{"formula": "tetragonal Pt5GaP", "sg": "P4/mmm, #123", "xc": "DFT (r2SCAN)", "DOS at the Fermi level [per eV per atom]": 0.14}